Computed values

HSE06 predicts that MgZnCl4 (I-4) (remark: doubtful: it includes the strain energy of another functional's geometry) has a mixing energy relative to ZnCl$_{2}$ and MgCl$_{2}$ in the I$\bar{4}$2d structure of 1.340 meV/atom.